{"formula": "Cu₂HgSiSe₃S", "sg": "Cm, monoclinic", "xc": "r2SCAN meta-GGA", "Cu 3d orbital occupancy per atom": 9.8, "copper 3d band centre (filled states only, valence band top at zero) [eV]": -1.77, "Hg 5d orbital occupancy per atom": 10, "mercury 5d band centre (filled states only, valence band top at zero) [eV]": -7.27, "Si 3p orbital occupancy per atom": 2.2, "Se 4p orbital occupancy per atom": 4.7}
{"formula": "La₂Rh₂Ag", "sg": "Immm, orthorhombic", "xc": "r2SCAN meta-GGA", "position of the reflectivity dip [nm]": 520, "reflectivity at the bottom of the spectral dip [%]": 47}
{"formula": "La₂Pd₃ZnGe₄", "sg": "P4̄m2, tetragonal", "xc": "r2SCAN meta-GGA", "remark": "metallic, and in good metals electrons carry most of the heat", "K/G": 2.68, "longitudinal sound velocity [km/s]": 4.48, "S-wave velocity VS [km/s]": 2.24, "average sound speed v_avg [km/s]": 2.51, "Debye temperature θD [K]": 278, "minimum lattice thermal conductivity κ_min [W m-1 K-1]": 0.69}
{"formula": "C4H7O2N", "sg": "P21", "xc": "r2SCAN+rVV10", "Vzz at the N nucleus [×10²¹ V/m²]": -3.18, "EFG asymmetry parameter η at the N site": 0.51, "magnitude of the N quadrupole coupling constant [MHz]": 1.57, "highest ν_NQR(N) [MHz]": 1.38}
{"formula": "rubidium indium molybdate", "sg": "Pnma, orthorhombic", "xc": "r2SCAN meta-GGA", "Vzz at the Rb nucleus [×10²¹ V/m²]": -2.12, "EFG asymmetry parameter η at the Rb site": 0.12, "magnitude of the Rb quadrupole coupling constant [MHz]": 6.83, "highest ν_NQR(Rb) [MHz]": 3.42, "Vzz at the In nucleus [×10²¹ V/m²]": -1.30, "EFG asymmetry parameter η at the In site": 0.90}
{"formula": "La₈In", "sg": "C2/m, monoclinic", "xc": "r2SCAN meta-GGA", "plasma frequency [eV]": 2.77, "rms Fermi velocity ⟨v_F²⟩^(1/2) [×10⁵ m/s]": 2.83, "ρ0λ product [×10⁻¹⁶ Ω m²]": 19.3, "minimum plasma frequency [eV]": 2.57, "largest principal value of ωp [eV]": 2.89, "electrical resistivity times electron mean free path (ρ·λ) for transport along the best axis [×10⁻¹⁶ Ω m²]": 18.0}
{"formula": "Rb₂BaNp₂O₇", "sg": "I4/mmm, tetragonal", "xc": "r2SCAN+U", "Vzz at the Rb nucleus [×10²¹ V/m²]": -1.33, "EFG asymmetry parameter η at the Rb site": 0.03, "magnitude of the Rb quadrupole coupling constant [MHz]": 4.31, "highest ν_NQR(Rb) [MHz]": 2.15, "Vzz at the Ba nucleus [×10²¹ V/m²]": -1.96, "EFG asymmetry parameter η at the Ba site": 0.03}
{"formula": "YAuSi", "sg": "Pmmm, orthorhombic", "xc": "r2SCAN meta-GGA", "Si–Si nearest-neighbor distance [Å]": 2.35, "minimum gold–silicon bond distance d_min [Å]": 2.44, "minimum yttrium–gold bond distance d_min [Å]": 3.06}
{"formula": "La₄IrAl", "sg": "F4̄3m, cubic", "xc": "r2SCAN meta-GGA", "net magnetization [T]": 0.029, "electron spin polarisation at εF [%]": 32}
{"formula": "Nb₂RuPt", "sg": "P4/mmm, tetragonal", "xc": "r2SCAN meta-GGA", "remark": "metallic, and in good metals electrons carry most of the heat", "K/G": 2.65, "longitudinal sound velocity [km/s]": 5.44, "S-wave velocity VS [km/s]": 2.73, "average sound speed v_avg [km/s]": 3.06, "Debye temperature θD [K]": 362, "minimum lattice thermal conductivity κ_min [W m-1 K-1]": 0.96}
{"formula": "CsSnS₃", "sg": "P1̄, triclinic", "xc": "r2SCAN+rVV10", "Cs 5p orbital occupancy per atom": 6.0, "cesium 5p band centre (filled states only, valence band top at zero) [eV]": -7.54, "Sn 5s orbital occupancy per atom": 1.2, "tin 5s band centre (filled states only, valence band top at zero) [eV]": -7.83, "Sn 5p orbital occupancy per atom": 2.0, "S 3p orbital occupancy per atom": 4.7}
{"formula": "La₂Ta₂O₅Se₂", "sg": "I4/mmm, tetragonal", "xc": "r2SCAN meta-GGA", "Im ε_inter at ħω = 0.5 eV": 8.1, "Im ε_inter at ħω = 0.75 eV": 11, "Im ε_inter at ħω = 1 eV": 7.8, "Im ε_inter at ħω = 1.25 eV": 5.7, "Im ε_inter at ħω = 1.5 eV": 3.8, "Im ε_inter at ħω = 2 eV": 1.3}